Crystal	Space group	Case	Method	Result
AlAg₃CuTi	Amm2, #38	-	MACE-MPA-0 (machine-learned potential)	formation energy -0.01 eV/atom
NiCo₄Fe	P6/mmm, #191	-	DFT (PBEsol)	net magnetic moment 1.61 μB/atom
Au₅Pt	C2/m, #12	-	DFT (PBEsol)	volume 16.6 Å³/atom
Y2NiZnO6	R-3	-	MACE-MPA-0 (machine-learned potential)	shear modulus (Hill average) 27.52 GPa; Young's modulus (Hill average) 77.86 GPa; elastic constant C11 247.9 GPa; elastic constant C12 150.0 GPa; elastic constant C13 91.87 GPa; elastic constant C33 223.8 GPa
RuMo₃V₄	P4/mmm, #123	-	OFR2	reflectance at 589 nm 62.40 %; refractive index at 589 nm 3.810; extinction coefficient at 589 nm 4.171; refractive index at 193 nm 0.756; extinction coefficient at 193 nm 2.841
CuAu-I-type MnPt	-	under biaxial strain of +3% in the (100) plane	HSE03	net magnetic moment 0.00 μB/atom
ordered In₀.₂₅Al₀.₇₅As	Pc, #7	-	PET-OMat-S+D3(BJ) (machine-learned potential)	volume 24.1 Å³/atom
In₂AuPt₃Ce₄	Amm2, #38	-	DFT (PBEsol)	formation energy -0.87 eV/atom